We ran GGA-PBE on the (010) facet of hafnium zirconium oxide HfZrO4 (Cmmm) (3.5 Å thick film) and found that its E_vac − EF is 5.70 eV.
We ran GGA-PBE on the (0001) facet of intermetallic Cu3Sn (P6_3/mmc) (8.5 Å thick film) and found that its E_vac − EF is 4.48 eV.